Calculated properties

## InGaZnO4 (space group P2/m), Cr on Ga's site, with its cations ordered, net spin 1 μB at charge +2 and 2 μB at charge +1
r²SCAN results
remark: such values missed their lab check
energy of the effective phonon mode at charge +2, 1D configuration coordinate for the +2/+1 transition: 32 meV
Franck–Condon energy EFC in final charge state +1, from the ground-state geometry of initial charge state +2: 0.91 eV
HR factor, q = +1, starting at the q = +2 geometry: 24
energy of the effective phonon mode at charge +1, 1D configuration coordinate for the +2/+1 transition: 32 meV
luminescence band width at 0 K for capture of an electron by the defect with charge +2: 0.48 eV

## monoclinic HfO₂, Mn_Hf, net spin 5 μB at charge +2 and 4 μB at charge +1
DD-r2SCAN results
remark: the spin is unsure; such values missed their lab check
energy of the effective phonon mode at charge +2, 1D configuration coordinate for the +2/+1 transition: 25 meV
Franck–Condon energy EFC in final charge state +1, from the ground-state geometry of initial charge state +2: 1.13 eV
HR factor, q = +1, starting at the q = +2 geometry: 36
energy of the effective phonon mode at charge +1, 1D configuration coordinate for the +2/+1 transition: 26 meV
luminescence band width at 0 K for capture of an electron by the defect with charge +2: 0.48 eV

## wurtzite GaN (space group P63mc), B on Ga's site next to a vacancy of Ga, net spin 1 μB at charge +2 and 0 μB at charge +1, in a metastable form at charge +1
r²SCAN results
remark: the same atoms are lower as another defect; the spin is unsure; may be a broken-symmetry spin state; one charge would lose its carrier to a band; such values missed their lab check
energy of the effective phonon mode at charge +2, 1D configuration coordinate for the +2/+1 transition: 32 meV
Franck–Condon energy EFC in final charge state +1, from the ground-state geometry of initial charge state +2: 0.45 eV
HR factor, q = +1, starting at the q = +2 geometry: 12
energy of the effective phonon mode at charge +1, 1D configuration coordinate for the +2/+1 transition: 30 meV
luminescence band width at 0 K for capture of an electron by the defect with charge +2: 0.32 eV

## diamond-cubic Ge (space group Fd-3m), S_Ge, net spin 1 μB at charge +1 and 0 μB at charge 0
DD-r2SCAN results
remark: it has rearranged away from the named sites; one vibration describes it poorly; such values missed their lab check
energy of the effective phonon mode at charge +1, 1D configuration coordinate for the +1/0 transition: 16 meV
HR factor, q = 0, starting at the q = +1 geometry: 3.8
energy of the effective phonon mode at charge 0, 1D configuration coordinate for the +1/0 transition: 14 meV

## hexagonal La₂O₃ (space group P-3m1), V_La, net spin 1 μB at charge 0 and 0 μB at charge -1, in a metastable form at charge 0
HSE results
remark: the same atoms are lower as another defect; such values missed their lab check
energy of the effective phonon mode at charge 0, 1D configuration coordinate for the 0/-1 transition: 20 meV
Franck–Condon energy EFC in final charge state -1, from the ground-state geometry of initial charge state 0: 1.20 eV
HR factor, q = -1, starting at the q = 0 geometry: 41
energy of the effective phonon mode at charge -1, 1D configuration coordinate for the 0/-1 transition: 24 meV
luminescence band width at 0 K for capture of an electron by the defect with charge 0: 0.47 eV

## monoclinic ZrO2 (space group P21/c), Li on Zr's site, net spin 1 μB at charge 0 and 0 μB at charge -1
r²SCAN results
remark: such values missed their lab check
energy of the effective phonon mode at charge 0, 1D configuration coordinate for the 0/-1 transition: 31 meV
Franck–Condon energy EFC in final charge state -1, from the ground-state geometry of initial charge state 0: 1.36 eV
HR factor, q = -1, starting at the q = 0 geometry: 35
energy of the effective phonon mode at charge -1, 1D configuration coordinate for the 0/-1 transition: 34 meV
luminescence band width at 0 K for capture of an electron by the defect with charge 0: 0.57 eV

## alpha-quartz SiO₂ (space group P3₂21), Zn_Si, net spin 2 μB at charge +2 and 1 μB at charge +1
HSE results
remark: it has rearranged away from the named sites; the same atoms are lower as another defect; the spin is unsure; such values missed their lab check
energy of the effective phonon mode at charge +2, 1D configuration coordinate for the +2/+1 transition: 22 meV
Franck–Condon energy EFC in final charge state +1, from the ground-state geometry of initial charge state +2: 1.44 eV
HR factor, q = +1, starting at the q = +2 geometry: 51
energy of the effective phonon mode at charge +1, 1D configuration coordinate for the +2/+1 transition: 23 meV
luminescence band width at 0 K for capture of an electron by the defect with charge +2: 0.57 eV

## α-Al2O3 (space group R-3c), Y on Al's site, net spin 1 μB at charge +1 and 0 μB at charge 0
HISS results
remark: such values missed their lab check
energy of the effective phonon mode at charge +1, 1D configuration coordinate for the +1/0 transition: 49 meV
Franck–Condon energy EFC in final charge state 0, from the ground-state geometry of initial charge state +1: 1.91 eV
HR factor, q = 0, starting at the q = +1 geometry: 31
energy of the effective phonon mode at charge 0, 1D configuration coordinate for the +1/0 transition: 55 meV
luminescence band width at 0 K for capture of an electron by the defect with charge +1: 0.80 eV

## zinc-blende InP (space group F-43m), interstitial H, net spin 1 μB at charge 0 and 0 μB at charge -1, in a metastable form at charge 0
r²SCAN results
remark: one charge is never the lowest (negative U); such values missed their lab check
energy of the effective phonon mode at charge 0, 1D configuration coordinate for the 0/-1 transition: 11 meV
Franck–Condon energy EFC in final charge state -1, from the ground-state geometry of initial charge state 0: 0.63 eV
HR factor, q = -1, starting at the q = 0 geometry: 41
energy of the effective phonon mode at charge -1, 1D configuration coordinate for the 0/-1 transition: 15 meV

## β-Si₃N₄, Si_N, on the N site with 3 Si neighbours at a mean 1.73 Å, net spin 1 μB at charge +2 and 0 μB at charge +1
r²SCAN results
remark: one charge would lose its carrier to a band; such values missed their lab check
energy of the effective phonon mode at charge +2, 1D configuration coordinate for the +2/+1 transition: 54 meV
Franck–Condon energy EFC in final charge state +1, from the ground-state geometry of initial charge state +2: 0.76 eV
HR factor, q = +1, starting at the q = +2 geometry: 10
energy of the effective phonon mode at charge +1, 1D configuration coordinate for the +2/+1 transition: 65 meV
luminescence band width at 0 K for capture of an electron by the defect with charge +2: 0.61 eV

## CuAu-type In₀.₅Ga₀.₅As, V_In, net spin 1 μB at charge 0 and 2 μB at charge -1
HISS results
remark: one vibration describes it poorly; such values missed their lab check
energy of the effective phonon mode at charge 0, 1D configuration coordinate for the 0/-1 transition: 8 meV
HR factor, q = -1, starting at the q = 0 geometry: 59
energy of the effective phonon mode at charge -1, 1D configuration coordinate for the 0/-1 transition: 9 meV
luminescence band width at 0 K for capture of an electron by the defect with charge 0: 0.16 eV

## zinc-blende GaAs (space group F-43m), vacancy of As, net spin 1 μB at charge 0 and 0 μB at charge -1
r²SCAN results
remark: one charge is never the lowest (negative U); one vibration describes it poorly; such values missed their lab check
energy of the effective phonon mode at charge 0, 1D configuration coordinate for the 0/-1 transition: 9 meV
HR factor, q = -1, starting at the q = 0 geometry: 46
energy of the effective phonon mode at charge -1, 1D configuration coordinate for the 0/-1 transition: 14 meV